DD-RSH-CAM run on c-BAs, P at an interstitial site (Pᵢ) finished: shortest P–B bond length, q = +1 = 1.77 Å, shortest P–B bond length, q = 0 = 1.79 Å, shortest P–B bond length, q = -1 = 1.85 Å